YScNb₂O₈ [P2] was studied in DFT-r2SCAN, where its mean Nb–neighbor distance (6 nearest neighbors) equals 2.016 angstrom. The (110) surface of MgTe [F-43m] (9.2 Å film) was studied in DFT-PBE, where its ionization energy equals 5.86 eV. Within PET-MAD-S 1.6+D3(BJ) (machine-learned potential), Ga₈Al₂As₃PSb₆ [P1] is found to have an average volume per atom of 25.7 Å³ per atom. Within DFT-PBEsol, Zr substituting for Sc in rock-salt ScP [Fm-3m] (6.25% Zr) is found to have a DOS near E_F (about ±0.4 eV) of 0.154 states/eV per atom. A neutral V(Cu) center (site 2 of 2) in LiCu₃ [I4/mmm] (calculated in a cell of 32 atoms) was studied in DFT-PBE, where its average outward breathing displacement of the defect's nearest neighbours equals -0.007 angstrom and its max. displacement of host atoms equals 0.123 angstrom. In5GaP2As4 [Pm] was studied in MACE-MPA-0 (machine-learned potential), where its elastic-constant Debye temperature T_D equals 241.8 K. Within DFT-PBEsol, Y substituting for La in LaMn2Li3 [P6/mmm] (1 in 6) is found to have a DOS near E_F (about ±0.4 eV) of 0.817 states/eV per atom, a spin polarization near the Fermi level of 0.98 %, a total spin moment m_s of the cell of 0.151 μB and a maximum spin magnetic moment on a single atom of 3.355 μB. Within AM05, TaMo2Cu2Al6 [Cm] is found to have a DOS near E_F (about ±0.4 eV) of 0.471 states/eV per atom.